{"formula": "Nb₂Pt₅Al", "sg": "Pmmm, orthorhombic", "xc": "r2SCAN", "enthalpy of formation [eV/atom]": -0.58}
{"formula": "Mo3Au2", "sg": "I4/mmm", "xc": "r2SCAN", "enthalpy of formation [eV/atom]": 0.19}
{"formula": "Sb₈Te₃", "sg": "R3̄m, rhombohedral", "xc": "MACE-MPA-0 (machine-learned potential)", "remark": "doubtful: it includes the strain energy of another functional's geometry", "enthalpy of formation [eV/atom]": -0.06}
{"formula": "TaNiPd", "sg": "Pmmn, orthorhombic", "xc": "rMS-RPBEl", "remark": "doubtful: it includes the strain energy of another functional's geometry", "enthalpy of formation [eV/atom]": -0.39}
{"formula": "Sr2Au2AsSb", "sg": "P-6m2", "xc": "HSE06", "remark": "doubtful: it includes the strain energy of another functional's geometry", "enthalpy of formation [eV/atom]": -0.98}
{"formula": "Fe₇Ni", "sg": "Pmmm, orthorhombic", "xc": "OFR2", "remark": "doubtful: it includes the strain energy of another functional's geometry", "enthalpy of formation [eV/atom]": 0.02}
{"formula": "ScBi₃Sb₂S₉", "sg": "P3m1, trigonal", "xc": "rev-vdW-DF2", "enthalpy of formation [eV/atom]": -0.67}
{"formula": "Mo2CuCo5", "sg": "Amm2", "xc": "r2SCAN", "remark": "doubtful: a missing or small moment may come from starting with too little spin, or none", "enthalpy of formation [eV/atom]": 0.20}
{"formula": "ZnPb₄S₃Se₂", "sg": "I4/mmm, tetragonal", "xc": "PET-OMAD-S (machine-learned potential)", "enthalpy of formation [eV/atom]": -0.48}
{"formula": "TiSnPtSe₆", "sg": "P3m1, trigonal", "xc": "LDA", "remark": "doubtful: it includes the strain energy of another functional's geometry", "enthalpy of formation [eV/atom]": -0.59}
{"formula": "Pt2Ni3Al5", "sg": "P4/mmm", "xc": "MACE-MPA-0 (machine-learned potential)", "enthalpy of formation [eV/atom]": -0.77}
{"formula": "La₂FeGe₄", "sg": "Amm2, orthorhombic", "xc": "PET-OMat-S (machine-learned potential)", "enthalpy of formation [eV/atom]": -0.61}